| Compound | Space group | System | Theory | Remark | Density of states within about 0.2 eV of the Fermi level [states/eV per atom] |
|---|---|---|---|---|---|
| Ga5Ge | #65 | (100) face, 11.7 Å thin film | LDA | doubtful | 0.409 |